At the optB88-vdW//rev-vdW-DF2 level, the reaction MoO2Cl2* + H* → MoO2Cl* + HCl* on Mo(110) precovered with 5.3 H per nm² (1.12 nm² cell) (remark: the same calculation in rev-vdW-DF2 missed its lab check on clean surfaces' barriers; only an estimate, as no saddle converged; the clean surface's value is doubtful) shows a TS energy shift, covered minus clean surface, gas-referenced of 0.37 eV.
At the r2SCAN+rVV10//rev-vdW-DF2 level, the elementary step CH₃CH₂OH* → CH₃CHOH* + H* over Ru(0001) in the presence of 1.3 adsorbed PhEt molecules per nm² (1.59 nm² cell, PhEt: ethylbenzene) (remark: the same calculation in rev-vdW-DF2 missed its lab check on clean surfaces' barriers; the clean surface's cell may differ in width) shows a TS energy shift, covered minus clean surface, gas-referenced of 0.30 eV.
According to optB88-vdW//rev-vdW-DF2, the loss of one H atom from adsorbed (CH₃)₃CNH₂ to the Rh(111) surface, leaving CH₃C(CH₂)(CH₃)NH₂* and H*, at a NH precoverage of 7.9 per nm² (supercell area of 1.01 nm²) (remark: the same calculation in rev-vdW-DF2 missed its lab check on clean surfaces' barriers; the layer rearranges into a higher form than its reference, and a lower one may exist; it binds differently on the clean surface) has a TS energy shift, covered minus clean surface, gas-referenced of 1.88 eV.